Simulation summary

| Formula | Space group | Theory | Remark | ΔH_f [eV/atom] |
|---|---|---|---|---|
| CdHgZn8Se6Te4 | C2 | HSE06 | - | -0.7 |
| Ba2Ag4Sn3Bi | P-4m2 | HSE06 | doubtful: it includes the strain energy of another functional's geometry | -0.4 |